SiO2(101) (α-cristobalite, 4.9 single silanols/nm²), band of the O-H stretch of OH bonded to Si (the higher in wavenumber of 2 such; one mode per cell) at the reacting site before the step La-O-H* + HfCl4 → La-O-HfCl3* + HCl (earlier: LaCp3 binds at O-H and loses Cp as CpH, then H2O replaces the grafted group's Cp with OH, releasing CpH (twice)), lateral cell size 1.6 nm² by rev-vdW-DF2 (remark: not checked against measurements; other bonds also changed, which the equation doesn't show) -> absolute IR intensity A per cell (E-field perpendicular to the surface) 42 km/mol